Computed values

K3NaO2 (P42/mcm) / r²SCAN / D_calc 2.44 g/cm^3 / formation energy with respect to competing phases 44 meV atom⁻¹ / energy of cohesion 2.72 eV/atom
Be2CoMnO4 (I-4) / r²SCAN / net magnetization 0.25 Bohr magnetons per atom
Ca2BeF6 (C2) / r2SCAN+rVV10 / atomic volume 12.1 Å³/atom
YPtSi (P-6m2) / r²SCAN / D_calc 8.66 g/cm^3 / energy of cohesion 6.07 eV/atom / density of states at the Fermi level 0.68 per eV per atom
Ag2MnSnSe4 (I-42m) / GGA-PBE / net magnetization 0.00 Bohr magnetons per atom
MnNi6Ge4Si2 (P6/mmm) / GGA-PBE / maximum local magnetic moment 3.34 μ_B / magnetisation μ0M 0.00 T / unsigned degree of spin polarisation at EF 0.0 % / E(lowest non-FM order) − E(FM) -78 meV per magnetic atom
CaCd(CO3)2 (R32) / a fit to the RPA's screening (on r2SCAN's bands) / range-separation parameter μ 1.44 Å⁻¹
GdCo2B2 (I4/mmm) / GGA-PBE / atomic volume 12.1 Å³/atom
Bi2GeTeO8 (P-1) / r²SCAN / D_calc 8.42 g/cm^3 / energy of cohesion 4.17 eV/atom
K3CoF6 (I4/m) / r2SCAN+U / atomic volume 16.2 Å³/atom
CsLuO2 (P-3m1) / HSE / calculated minimum vertical gap between the valence and conduction bands 4.41 eV / D_calc 7.89 g/cm^3 / formation energy with respect to competing phases 72 meV atom⁻¹ [measured: CsLuO2 (phase not stated): density 7.8 g/cm³]
CaMn2Sb2 (I41md) / HSE / calculated Eg 1.01 eV
LiPt (Pm-3m) / r²SCAN / formation enthalpy -0.51 eV/atom
Ga2B3P5O20 (P1) / G0W0 from r2SCAN / calculated smallest vertical QP gap minus fundamental QP gap (G₀W₀ without e–h interaction) 0.07 eV
Tl2InBr3 (P-3m1) / r2SCAN+rVV10 / atomic volume 30.6 Å³/atom
CsTl4I5 (R-3m) / r2SCAN+rVV10 / formation enthalpy -0.92 eV/atom